First-principles data

We ran harmonic free energies on r2SCAN+rVV10//rev-vdW-DF2 on NO adlayer on the Si-terminated Mo₅Si₃ (110) facet (in-plane cell area 1.01 nm²) (remark: not checked against measurements; rough, and ignores reactions) and found that its coverage in equilibrium with 10 Pa of NO at 400 °C is 4.0 per nm².
When atomic O adlayer on Ni(111) (in-plane cell area 0.85 nm²) is calculated with harmonic free energies on optB88-vdW//rev-vdW-DF2 (remark: not checked against measurements; rough, and ignores reactions; a lower bound, as no denser layer was counted), the coverage in equilibrium with 10 Pa of O₂ at 200 °C is 11.8 per nm² and the coverage in equilibrium with 10 Pa of O₂ at 300 °C is 11.8 per nm².
We ran harmonic free energies on optB88-vdW//rev-vdW-DF2 on Si-terminated hexagonal MoSi₂(10-11) with an adsorbed layer of NH₃ (in-plane cell area 1.07 nm²) (remark: not checked against measurements; rough, and ignores reactions) and found that its coverage in equilibrium with 10 Pa of NH₃ at 200 °C is 0.0 per nm², its coverage in equilibrium with 10 Pa of NH₃ at 300 °C is 0.0 per nm² and its coverage in equilibrium with 10 Pa of NH₃ at 400 °C is 0.0 per nm².
When atomic H adlayer on Pt(111) (in-plane cell area 1.29 nm²) is calculated with harmonic free energies on RPBE//rev-vdW-DF2 (remark: rough, and ignores reactions), the coverage in equilibrium with 10 Pa of H₂ at 200 °C is 0.0 per nm², the coverage in equilibrium with 10 Pa of H₂ at 300 °C is 0.0 per nm² and the coverage in equilibrium with 10 Pa of H₂ at 400 °C is 0.0 per nm².